{"formula": "Mg5ZnO6", "sg": "P31m, no. 157", "xc": "rigid-ion Morse (force field)", "enthalpy of mixing ΔH_mix from the P63mc end members ZnO and MgO [meV/atom]": -0.375}